Calculated properties

Compound  Space group  System  Theory  Theoretical band gap E<sub>g</sub> [eV]  measured
InRu<sub>3</sub>Zr<sub>2</sub>  P4/mmm, No. 123  in the Ta<sub>2</sub>Ru<sub>3</sub>In lattice  r2SCAN  0.00  -
Co<sub>3</sub>Fe<sub>2</sub>Sn  P-3m1, No. 164  in the Fe<sub>2</sub>Co<sub>3</sub>Ge lattice  optB88-vdW  0.00  -
InLu<sub>2</sub>Zn  P4/mmm, No. 123  -  HSE06  0.00  -
ordered Sr<sub>0.5</sub>Ca<sub>1.5</sub>Zn  P4/mmm, No. 123  -  HSE03+SOC  0.00  -
Al2Cu  C2/c  -  HSE06  0.00  Al2Cu (Al2Cu type, I4/mcm): band gap = 0 eV (a metal, no gap)
BrClF<sub>8</sub>Li<sub>2</sub>  P-4, No. 81  -  HSE06  5.14  -
AlBa<sub>2</sub>Ca  P4/mmm, No. 123  -  WC  0.00  -
AuCaInPt  R3m, No. 160  -  r2SCAN+SOC  0.00  -
AuC<sub>4</sub>CuRb<sub>2</sub>  Pmmm, No. 47  -  HSE06  3.07  -
Cu2ZnGeTe4  I-4  +0.5% biaxial strain in the (110) plane  PBEsol+U  0.00  -
half-Heusler BiRhZr  -  (001) biaxial strain, ε = +2%  PBEsol+DMFT  0.77  -
ZnHfF6  R-3  -  DD-r2SCANH+SOC  12.31  -
LaIrSiC  P4/nmm  -  HSE06  0.00  -
AlBNP  Pmm2, No. 25  -2.4% uniaxial deformation along [001]  LDA  0.00  -
HfO<sub>8</sub>TiZr<sub>2</sub>  Imm2, No. 44  -  revTPSS  2.73  -
LuCuO2  R-3m  +2% biaxial strain in the (10-10) plane  PBEsol  2.21  -